Computed values

Task: estimate the HSE06 hybrid DFT result for BaRh2B2 [I4/mmm, tetragonal] (remark: doubtful: it includes the strain energy of another functional's geometry).
Answer: formation energy from the elements -0.63 eV/atom

Q: What does BEEF-vdW give for Ag2SbAlS4 [I-4, tetragonal]?
A: The formation energy from the elements is -0.46 eV/atom.

Q: What does RPA@r2SCAN give for TaPdCu [P-6m2]?
A: The formation energy from the elements is -0.18 eV/atom.

Q: What does r2SCAN meta-GGA give for Co2HfGe2 [I4/mmm, tetragonal]?
A: The formation energy from the elements is -0.34 eV/atom.

Q: What does HSE06 hybrid DFT give for Sn6Se2TeS3 [C2, monoclinic]?
A: The formation energy from the elements is -0.34 eV/atom.

Task: estimate the r2SCAN meta-GGA result for LaScAl2 [P4/mmm, tetragonal].
Answer: formation energy from the elements -0.43 eV/atom

Q: What does SevenNet-0 (machine-learned potential) give for BeO2 [Pa-3, cubic]?
A: The formation energy from the elements is -1.37 eV/atom.

Task: estimate the r2SCAN meta-GGA result for K2Li2ThO4 [C2/m].
Answer: formation energy from the elements -2.49 eV/atom

Task: estimate the TM result for InCuHfSe3 [Cmcm, orthorhombic] (remark: doubtful: it includes the strain energy of another functional's geometry).
Answer: formation energy from the elements -0.81 eV/atom

Task: estimate the BEEF-vdW result for NbPtS2Se2 [P-3m1, trigonal] (remark: doubtful: it relaxed to a cell whose proportions differ from the given one's by over 8%).
Answer: formation energy from the elements -0.65 eV/atom

Q: What does DFT (PBEsol) give for ordered AlP0.6Sb0.4 [R3m, rhombohedral]?
A: The formation energy from the elements is -0.32 eV/atom.

Task: estimate the DFT-LDA result for MAX-phase Mo2GaC.
Answer: formation energy from the elements -0.19 eV/atom

Task: estimate the N12 result for MgNiAl2 [Cmcm, orthorhombic].
Answer: formation energy from the elements -0.40 eV/atom

Q: What does SevenNet-l3i5 (machine-learned potential) give for Sr4PbTe3Se2 [Cm, monoclinic]?
A: The formation energy from the elements is -1.59 eV/atom.

Task: estimate the PBEsol+SOC result for Cu2C [Fm-3m, cubic].
Answer: formation energy from the elements 0.87 eV/atom

Q: What does OFR2 give for RbKAuAs [Amm2]?
A: The formation energy from the elements is -0.53 eV/atom.